[r²SCAN on r²SCAN+rVV10 geometries] bare Si(100), with buckled dimers (p(2×2)), C atom (in C6H7; bonded to H and 2 C; one of 4 alike) of reacted Pt(MeCp)Me3 (split into C8H13Pt (on Si) and CH3 (on Si)), coverage 0.85 per nm² (remark: other products may be lower; less sure, as electrons probably drifted into a level that the hole pulls down): Bader charge of C (with the core hole, counting its charge) = -1.20 e, adsorbate's gain of Bader electrons with the core hole (which overstates the charge transfer) = 0.31
[HSE06 on r²SCAN+rVV10 geometries] antipolar orthorhombic (Pbca) ZrO2 with Y on 6.25% of the cation sites and Nb on 6.25% of the cation sites, clamped to the polar phase's (001) plane at 0% biaxial strain, in its own lowest orientation, one quasi-random Zr28Y2Nb2O64 cell (remark: not checked against measurements): energy relative to the polar Pca21 film = -4.4 meV per formula unit